Simulation summary

lanthanum(III) tungstate (La2W3O12) (space group C2/c, #15)
functional: DFT (r2SCAN)
average volume per atom: 15.2 Å3/atom